A Ga atom (bonded to 4 O; 3.70 Å from the defect) at interstitial H (charge -1; as H on metal; nearest metals Ga at 1.9 Å, In at 2.0 Å, Zn at 2.5 Å, In at 3.0 Å and In at 3.1 Å) in a-In–Ga–Zn–O with cation ratio In:Ga:Zn = 2:1:1 was studied in DFT (r2SCAN) (remark: not checked against measurements; a learned potential made the glass; usually not the lowest form at this charge; without the cell's charged background, about 0.2 eV higher per unit of positive charge; with the core hole its sign may differ), where its initial-state contribution to the Ga 1s binding energy shift from the average over Ga atoms in the defect-free film equals -0.17 eV and its initial-state ΔBE(Ga 1s) vs. the same atom without the defect equals -0.30 eV.